First-principles data

Task: estimate the HSE06+D3(BJ)//r2SCAN+rVV10 result for a 6-atom Bi cluster on bare Si(100), with buckled dimers (p(2×2)) (lowest form found, unreacted with the surface) (remark: the same calculation in r2SCAN+rVV10 missed its lab check).
Answer: island binding energy per atom with respect to well-separated adatoms (> 0 if bound) 0.66 eV, per-atom atomization energy of the supported cluster, to free atoms and the bare surface 3.50 eV and energy to split into supported clusters of 4 and 2 atoms 0.01 eV